Simulation summary

- bare β-Ga2O3(010), band of the antisymmetric Mo-O stretch of O bonded to Ga and Mo (mixed with the Ga-O stretch of O bonded to Ga and Mo; one mode per cell) at the reacting site after the step MoO2Cl2 → MoO2Cl* + Cl*, 1.4 nm² cell: rev-vdW-DF2 (remark: such values missed their lab check in r2SCAN+rVV10; other bonds also changed, which the equation doesn't show; the product may have lower forms) ω_harm 806 cm-1
- hydroxylated m-ZrO₂(-111) slab with 4.5 bridge-bonded OH per nm² of surface, surface O atom (bonded to H and Zr; accepting an H bond from O; 0.4 Å above the adsorbate-free surface's top heavy atom) beside intact adsorbed H2O2, surface coverage 0.75 nm⁻²: r2SCAN+rVV10 (remark: at best metastable, as a reacted form is lower; a bond of the surface opens) bonded O–H distance 0.96 Å, bonded O–Zr distance 2.10 Å, H-bond distance as acceptor, measured to the H on the donor O 1.44 Å
- disilicon dinitride oxide, O primary knock-on atom (PKA), sinoite-type, a > b > c, coordinated by 2 Si, 200-atom cell, T = 0 K, initial velocity along [-0.18 0.26 1], 61° from a bond vector toward a neighbor, aimed to miss the N atom 2.5 Å ahead by 1.3 Å, one run at a recoil energy of 18.8 eV: r2SCAN molecular dynamics excess potential energy over the defect-free crystal at t = 2.99 fs 1.12 eV, excess potential energy over the defect-free crystal at t = 3.74 fs 1.61 eV, excess potential energy over the defect-free crystal at t = 6.02 fs 3.03 eV, excess potential energy over the defect-free crystal at t = 8.4 fs 4.89 eV, excess potential energy over the defect-free crystal at t = 12.73 fs 9.35 eV, excess potential energy over the defect-free crystal at t = 19.43 fs 12.26 eV
- amorphous HfO₂/amorphous In₂O₃ heterostructure, O atom (bonded to 1 N at 1.22 Å and 1 In at 2.39 Å with an angle of 114°; bonded to the added N; 1.6 Å into the amorphous In2O3 from the interface) at an O vacancy with 2 N in place of 2 O beside it (charge +6; 0.7 Å into the amorphous In2O3 from the interface) in a stack: HSE06 ΔSCF (remark: atoms' shifts narrowly missed their lab check; one small model of the interface; includes a wider rearrangement of the stack; an unsure alignment; atoms move off their sites; the defect has rebonded away from its first site) O 1s core-level shift relative to the same atom in the defect-free structure 3.25 eV